First-principles data

La3AuAg3 (Imm2) by DFT (PBEsol) => atomic volume 25.6 Å³ per atom
monoclinic IrCu$_{2}$O$_{5}$ (C2/c, No. 15), sulfur replacing oxygen ($\mathrm{S_{O}}$) (2-fold site), 1 out of 30 by r2SCAN meta-GGA => density of states within about 0.4 eV of the Fermi energy 0.629 states/eV per atom
rhombohedral BaFe$_{2}$B$_{2}$O$_{7}$ (R32, No. 155), nitrogen replacing oxygen ($\mathrm{N_{O}}$) (2-fold site), 1 out of 28 by DFT (PBEsol) (remark: not the ground state) => substitution energy 2.69 eV
orthorhombic Ta$_{5}$Mo (Cmmm, No. 65) by HSE06 hybrid DFT => density of states within about 0.2 eV of the Fermi energy 0.874 states/eV per atom
TiTa6W (Pm-3) by N12 => density of states within about 0.4 eV of the Fermi energy 1.041 states/eV per atom
orthorhombic NbSnS$_{3}$Se (Ima2, No. 46) by DFT (PBEsol) => atomic volume 23.5 Å³ per atom
orthorhombic PtSnSe (Pca2$_{1}$, No. 29), (100) face, 6.3 Å thick by optB88-vdW => ionization potential 4.63 eV
Tl8Ga (C2/m) by PET-MAD-S 1.6 (machine-learned potential) => atomic volume 29.4 Å³ per atom